Simulation summary

Calculations on SiGe (F-43m) with Se on 6.25% of the Ge sites (1.5×10²¹ cm⁻³) (ordered alloy, periodic array of neutral dopants, at the undoped r2SCAN lattice, no spin-orbit coupling) with HSE06 on r2SCAN geometries (remark: not checked against measurements; its carriers are neither clearly free nor bound) yield a computed E_LUMO − E_HOMO of the doped cell over the sampled k-points of 0.081 eV.